{"formula": "NbTi3O8", "sg": "Cm", "case": "P substitutional on O (site 3 of 8), 1 in every 24 substituted", "xc": "WC", "remark": "doubtful: it includes the strain energy of another functional's geometry", "substitution energy [eV]": 6.44}
{"formula": "fluorite-type CoSi2", "sg": "Fm-3m", "case": "Be substituting for Si, 1 in 32", "xc": "GGA-PBEsol", "remark": "doubtful", "substitution energy [eV]": 1.22}
{"formula": "Pb5Sn2Se2Te5", "sg": "Cm", "case": "Al substitutional on Sn (next to 3 Se and 3 Te), 1 in every 6 substituted", "xc": "SevenNet-0 (machine-learned potential)", "substitution energy [eV]": -0.04}
{"formula": "Ga5Al3N6As2", "sg": "P3m1", "case": "S substitutional on As (next to 4 Ga), 1 in every 6 substituted", "xc": "r²SCAN", "substitution energy [eV]": -2.33}
{"formula": "η-carbide-type Ti4Cu2O", "case": "Ta substitutional on Cu, 1 in every 8 substituted", "xc": "GGA-PBEsol", "substitution energy [eV]": 1.15}
{"formula": "calcium orthostannate", "sg": "Pbam", "case": "Mg substitutional on Ca, 1 in every 8 substituted", "xc": "GGA-PBEsol", "substitution energy [eV]": 1.32}
{"formula": "Ti2Cr2GaS8", "sg": "Imm2", "case": "Se substitutional on S (next to 2 Cr, 1 Ga and 1 Ti), 1 in every 16 substituted", "xc": "MS0", "remark": "doubtful: it includes the strain energy of another functional's geometry", "substitution energy [eV]": 0.38}
{"formula": "Ba2LaTaO6", "sg": "R-3", "case": "Zr substituting for La, 1 in 4", "xc": "MACE-MPA-0 (machine-learned potential)", "substitution energy [eV]": 0.36}
{"formula": "Rh4Cu5", "sg": "I4/mmm", "case": "Al substitutional on Cu (next to 4 Cu and 8 Rh), 1 in every 15 substituted", "xc": "r²SCAN", "substitution energy [eV]": -1.83}
{"formula": "CaTi2O4-type magnesium aluminate", "case": "Se substitutional on O (next to 2 Al and 2 Mg), 1 in every 40 substituted", "xc": "BEEF-vdW", "substitution energy [eV]": 7.86}
{"formula": "BaMgAu", "sg": "P-6m2", "case": "Sr substituting for Ba, 1 in 8", "xc": "vdW-DF3-opt2", "remark": "doubtful: it includes the strain energy of another functional's geometry", "substitution energy [eV]": -0.04}
{"formula": "Na2In2GeSe6", "sg": "Cc", "case": "Sb substitutional on Ge, 1 in every 4 substituted", "xc": "DFT-LDA", "remark": "doubtful: it includes the strain energy of another functional's geometry", "substitution energy [eV]": 1.25}
{"formula": "Ga2AsSb", "sg": "Pmn21", "case": "Sn substituting for Ga (next to 1 As and 3 Sb), 1 in 16", "xc": "r2SCAN+SOC", "remark": "doubtful: it includes the strain energy of another functional's geometry", "substitution energy [eV]": 1.38}
{"formula": "CaZn3Al", "sg": "I4mm", "case": "Ni substitutional on Zn (4-fold site), 1 in every 15 substituted", "xc": "r2SCAN+rVV10", "substitution energy [eV]": 0.04}
{"formula": "Zr5Ge3O", "sg": "P-31m", "case": "Hf substituting for Zr (8-fold site), 1 in 30", "xc": "MS1", "remark": "doubtful: it includes the strain energy of another functional's geometry", "substitution energy [eV]": 0.16}
{"formula": "Sc3NiAu2", "sg": "P4/mmm", "case": "Pt substitutional on Ni, 1 in every 4 substituted", "xc": "PET-OMat-S (machine-learned potential)", "substitution energy [eV]": -1.50}
{"formula": "A7 antimony", "case": "substitutional Pd impurity, 1 in every 32 substituted", "xc": "PET-OMat-S (machine-learned potential)", "substitution energy [eV]": 0.06}
{"formula": "ε-indium monoselenide", "case": "Rh substitutional on In (site 2 of 2), 1 in every 16 substituted", "xc": "PET-OMat-S+D3(BJ) (machine-learned potential)", "substitution energy [eV]": 2.21}
{"formula": "Mn2CoAl", "sg": "P4mm", "case": "Fe substitutional on Co, 1 in every 8 substituted", "xc": "PET-OMat-S (machine-learned potential)", "substitution energy [eV]": 0.43}
{"formula": "α-calcium fluoride", "case": "Co substitutional on Ca, 1 in every 8 substituted", "xc": "WC", "remark": "doubtful: it includes the strain energy of another functional's geometry", "substitution energy [eV]": 7.52}
{"formula": "Sc2RuAgC", "sg": "P4/mmm", "case": "Au substitutional on Ru, 1 in every 6 substituted", "xc": "r2SCAN+rVV10", "substitution energy [eV]": 0.51}
{"formula": "CdGa2SnO6", "sg": "C2/c", "case": "Bi substitutional on Sn, 1 in every 4 substituted", "xc": "GGA-PBEsol", "substitution energy [eV]": 2.42}
{"formula": "plumboselite (Pb3SeO5)", "sg": "Cmc21", "case": "Sb substituting for Se, 1 in 4", "xc": "MS-PBEl", "remark": "doubtful: it includes the strain energy of another functional's geometry", "substitution energy [eV]": 0.30}
{"formula": "RhSbSe", "sg": "P2_13", "case": "Pb substitutional on Sb, 1 in every 16 substituted", "xc": "GGA-PBEsol", "substitution energy [eV]": 1.22}
{"formula": "HfTi2SiO8", "sg": "Cmm2", "case": "Bi substitutional on Ti (site 2 of 2), 1 in every 4 substituted", "xc": "optB88-vdW", "remark": "doubtful: it includes the strain energy of another functional's geometry", "substitution energy [eV]": 7.65}
{"formula": "Ba3Ga2Al3", "sg": "P6_3/mmc", "case": "K substitutional on Ba (14-fold site), 1 in every 12 substituted", "xc": "r2SCAN+SOC", "remark": "doubtful: it includes the strain energy of another functional's geometry", "substitution energy [eV]": 1.22}
{"formula": "In2Ga4P3As3", "sg": "P1", "case": "Mg substituting for In (next to 2 As and 2 P), 1 in 4", "xc": "GGA-PBEsol", "remark": "doubtful", "substitution energy [eV]": -0.15}
{"formula": "cubic perovskite BaMoO3", "sg": "Pm-3m", "case": "Ca substituting for Mo, 1 in 8", "xc": "GGA-PBEsol", "remark": "doubtful", "substitution energy [eV]": -1.83}
{"formula": "Zr4NiGe", "sg": "I422", "case": "Sn substituting for Ge, 1 in 4", "xc": "HSE", "remark": "doubtful: it includes the strain energy of another functional's geometry", "substitution energy [eV]": 1.23}
{"formula": "TiIrGe", "sg": "P6_3/mmc", "case": "Zr substitutional on Ti, 1 in every 12 substituted", "xc": "GGA-PBEsol", "substitution energy [eV]": -0.05}
{"formula": "beta-TaNO", "sg": "P2_1/c", "case": "Pt substitutional on Ta, 1 in every 8 substituted", "xc": "N12", "substitution energy [eV]": 8.42}
{"formula": "PdSnSe3", "case": "Bi substitutional on Se (next to 3 Pd) in a sheet, 1 in every 12 substituted", "xc": "HSE", "remark": "doubtful: it includes the strain energy of another functional's geometry", "substitution energy [eV]": 0.02}